First-principles data

B absorbed interstitially just under the (10-10) surface of Ru, B coverage of 1.4 atoms/nm², most favorable site 2.15 to 4.3 Å beneath the surface / RPBE on rescaled rev-vdW-DF2 geometries (remark: the same calculation in rev-vdW-DF2 missed its lab check on pure metals) / absorption energy of B relative to BH3(g) − 3/2 H2(g) (negative = exothermic) 0.06 eV / ΔE vs. B(ads) 1.16 eV
subsurface interstitial Cl under the Si-terminated C49-TiSi2(021) surface, axes a < c < b, 1.2 Cl atoms/nm², most stable site up to 2.37 Å deep / RPBE on rescaled rev-vdW-DF2 geometries (remark: the same calculation in rev-vdW-DF2 missed its lab check on pure metals; the real surface would probably be partly covered by its own adatoms; metastable, as a structure with a displaced host atom lies over 1 eV lower) / E_abs of Cl (gas ref. HCl − 0.5 H2, exothermic negative) 5.69 eV / ΔE vs. Cl(ads) 6.66 eV